Simulation summary

Sn-doped a-Mo0.33Si0.67/Si contact (sample 3, dopant on Si site 1 in plane 3, with 4 Si neighbors) / r2SCAN (VASP, relaxed, force limit: 0.01, spin orbit: False) / E_seg relative to the bulk 0.15 eV / ΔΦBn -0.091 eV / dopant-induced volume change ΔV 5.97 Å³
B-doped a-Ti0.50Si0.50/Si contact (sample 10, dopant on Si site 2 in plane 4, with 4 Si neighbors) / HSE06 + spin-orbit coupling / E_seg relative to the bulk -0.6 eV / ΔΦBn 0.933 eV
substitutional Sb on Si site 3 (4 Ti and 2 Si neighbors) in layer 1 of the a-Ti0.50Si0.50/Si interface (sample 7) / HSE06 + spin-orbit coupling / E_seg relative to the bulk -1.11 eV / ΔΦBn 0.007 eV
Al for Si in the film (site 5, with 6 Ti and 3 Si as neighbours) at a contact of amorphous Ti0.50Si0.50 on Si, sample 2 / r2SCAN (VASP, unrelaxed, k points: 4) / E_seg relative to the bulk -0.46 eV / ΔΦBn 0.015 eV
substitutional S on Si site 2 (2 Ti and 3 Si neighbors) in layer 1 of the a-Ti0.50Si0.50/Si interface (sample 13) / r2SCAN (our DFT code, on VASP's structure) / E_seg relative to the bulk -1.56 eV / ΔΦBn -0.180 eV
As for Si in plane 4 (site 1, with 4 Si as neighbours) at a contact of amorphous Ti0.50Si0.50 on Si, sample 14 / r2SCAN (VASP, relaxed) / E_seg relative to the bulk -0.3 eV / ΔΦBn -0.461 eV / dopant-induced volume change ΔV 3.01 Å³
substitutional P on Si site 1 (3 Ti and 2 Si neighbors) in the film of the amorphous Ti0.50Si0.50/Si contact (sample 7) / HSE06 + spin-orbit coupling / E_seg relative to the bulk -1.01 eV / ΔΦBn -0.05 eV
Ga for Si in the film (site 5, with 6 Ti and 3 Si as neighbours) at a contact of amorphous Ti0.50Si0.50 on Si, sample 2 / HSE06 (VASP, unrelaxed, k points: 2) / E_seg relative to the bulk -0.55 eV / ΔΦBn 0.002 eV
carbon dopant replacing germanium at site 3 of atomic plane 3 (coordinated by 2 Ge and 2 Si) at the interface between Si0.5Ge0.5 and amorphous Ti0.50(Si,Ge)0.50, sample 1 / HSE06 + spin-orbit coupling / E_seg relative to the bulk -0.18 eV / ΔΦBn -0.002 eV
Se in a void of the film (site 2, with 2 Ti and 6 Si as neighbours) at a contact of amorphous Ti0.50Si0.50 on Si, sample 1 / r2SCAN (VASP, relaxed, cutoff ev: 420, datasets: semicore) / E_seg relative to the bulk -1.86 eV / ΔΦBn 0.06 eV / dopant-induced volume change ΔV 13.5 Å³
aluminum dopant replacing germanium at site 4 of atomic plane 3 (coordinated by 3 Ge and 1 Si) at the interface between Si0.5Ge0.5 and amorphous Ti0.62(Si,Ge)0.38, sample 2 / r2SCAN (our DFT code, on VASP's structure, k points: 4) / E_seg relative to the bulk -0.5 eV / ΔΦBn 0.423 eV
P for Si in plane 1 (site 1, with 2 Ge and 2 Si as neighbours) at a contact of amorphous Ti0.33(Si,Ge)0.67 on Si0.5Ge0.5, sample 2 / r2SCAN (our DFT code, unrelaxed, k points: 2) / E_seg relative to the bulk -0.84 eV / ΔΦBn -0.309 eV